Calculated properties

triclinic K9HC13O(OH)8 in P1; r2SCAN+rVV10 (remark: with most of the surface rearranged); elongation of the equilibrium shape 3.29; flatness of the equilibrium shape 1.23; share of the equilibrium shape on its main form of face 45 %; mean surface energy of the equilibrium shape 0.45 J/m²; formation energy of a 5 nm particle -0.893 eV per atom; sphericity of the equilibrium shape 0.68